First-principles data

## trigonal ScAlIrO6 [P-31c, trigonal]
r2SCAN results
E_above_hull: 56 meV atom⁻¹
cohesion energy: 5.80 eV atom⁻¹
density: 6.22 g/cm3
ΔHf (incl. SOC): -2.280 eV atom⁻¹
cohesive energy including spin-orbit coupling: 5.73 eV atom⁻¹

## tetragonal Ta5RhIr4 [P4/mmm, tetragonal]
r2SCAN results
Ta 5d PDOS at EF (states/eV/Ta atom): 0.85
Rh 4d PDOS at EF (states/eV/Rh atom): 0.38
Ir 5d PDOS at EF (states/eV/Ir atom): 0.35